[PBE0-D3(BJ)//ωB97X-D3(BJ)] gas-phase dissociation FeCpMe(CO)2 → FeMe(CO)2 + Cp (remark: not checked against measurements; the double hybrid and the other functionals disagree; a ground state's spin is unsure): bond dissociation energy at 0 K = 3.33 eV
[ωB97M-V//ωB97X-D3(BJ)] the gas-phase dissociation SbH(tBu)2 → Sb(tBu)2 + H (remark: not checked against measurements): bond dissociation energy at 0 K = 2.83 eV
[CCSD(T)//ωB97X-D3(BJ)] reaction SnCl3(O2CH)(g) → SnCl2(O2CH)(g) + Cl(g) (remark: not checked against measurements): bond dissociation energy at 0 K = 3.55 eV
[PBE0-D3(BJ)//ωB97X-D3(BJ)] reaction Nb(CF3)Cl4(g) → Nb(CF3)Cl3(g) + Cl(g) (remark: not checked against measurements): bond dissociation energy at 0 K = 3.09 eV
[ωB97M-V//ωB97X-D3(BJ)] gas-phase dissociation ScH(OiPr)2 → Sc(OiPr)2 + H (remark: not checked against measurements): bond dissociation energy at 0 K = 3.12 eV
[CCSD(T)//ωB97X-D3(BJ)] the gas-phase dissociation ScPhCl2 → ScCl2 + Ph (remark: not checked against measurements): bond dissociation energy at 0 K = 3.89 eV
[ωB97M-V//ωB97X-D3(BJ)] the gas-phase dissociation Co(vtms)(CO)(NO) → Co(CO)(NO) + SiMe3(vinyl), vtms: vinyltrimethylsilane (remark: not checked against measurements; spin-contaminated): bond dissociation energy at 0 K = 1.45 eV
[B2GP-PLYP-D3(BJ)//ωB97X-D3(BJ)] gas-phase dissociation Pt(CO)2(NCMe) → Pt(CO)2 + MeCN, NCMe: acetonitrile (remark: not checked against measurements): bond dissociation energy at 0 K = 0.45 eV
[ωB97M-V//ωB97X-D3(BJ)] gas-phase dissociation Ti(NHtBu)(OMe)3 → Ti(OMe)3 + NHtBu (remark: not checked against measurements): bond dissociation energy at 0 K = 3.15 eV
[CCSD(T)//ωB97X-D3(BJ)] gas-phase dissociation LaCl2(NEt2) → LaCl2 + NEt2 (remark: not checked against measurements): bond dissociation energy at 0 K = 3.84 eV
[CCSD(T)//ωB97X-D3(BJ)] gas-phase dissociation IrCp(CO) → IrCp + CO (remark: not checked against measurements; a ground state's spin is unsure): bond dissociation energy at 0 K = 2.86 eV
[B2GP-PLYP-D3(BJ)//ωB97X-D3(BJ)] gas-phase decomplexation of tetrahydrofuran from NbF5(thf), thf: tetrahydrofuran (remark: not checked against measurements): bond dissociation energy at 0 K = 1.25 eV
[B2GP-PLYP-D3(BJ)//ωB97X-D3(BJ)] gas-phase dissociation Cr(CO)4(NMe3) → Cr(CO)3(NMe3) + CO (remark: not checked against measurements): bond dissociation energy at 0 K = 1.57 eV